According to r2SCAN meta-GGA, the (20-1) surface of Y2PtZn (P21/m) has a work function of 3.19 eV. At the r2SCAN meta-GGA level, a (231)-oriented surface of tetragonal Fe4Ni (I4/m) shows a surface energy of 2.58 J/m². According to HSE06 hybrid DFT, orthorhombic Ag2NiCl4 (Cmmm) has a computed band gap of 3.02 eV. According to r2SCAN meta-GGA, orthorhombic ZrVFe (Amm2) has a bulk modulus of 125 GPa. At the r²SCAN with spin-orbit coupling, by independent particles and with the shift to HSE06's gap level, Ba4Bi2O (I4/mmm) (gap: HSE06, wavelength: 589, thickness: 500) shows a spread of the onset of absorption between polarisations with spin-orbit coupling of 0.60 eV, an absorption coefficient at 589 nm with spin-orbit coupling of 25.82 per μm, a limiting solar efficiency of a film 500 nm thick with spin-orbit coupling of 15.3 % and an electronic permittivity by independent particles with spin-orbit coupling of 9.78. According to r2SCAN meta-GGA, a (001)-oriented surface of tetragonal Ag2MgGeS4 (P-42m) (remark: may be polar) has a surface energy of 1.14 J/m². According to DFT (PBEsol), a (311)-oriented surface of D03 Fe3Ga has a work function of 4.15 eV. At the r2SCAN meta-GGA level, cubic Dy2V2O7 (Fd-3m) (remark: 4f moments left out) shows a net moment of 0.18 μB per atom. According to r2SCAN meta-GGA, orthorhombic Y3Cu9Al2 (Immm) has a mass that the first step takes up as S of 2.5 %. At the HSE06 hybrid DFT level, tetragonal TaMo2O6 (P42/mnm) shows a computed band gap of 0.92 eV. At the r2SCAN meta-GGA level, a (111)-oriented surface of cubic MnPt7 (Fm-3m) shows a surface energy of 1.68 J/m². At the HSE06 hybrid DFT level, tetragonal ordered Mg0.5Zn0.5Se (P-4m2) shows a computed band gap of 2.94 eV.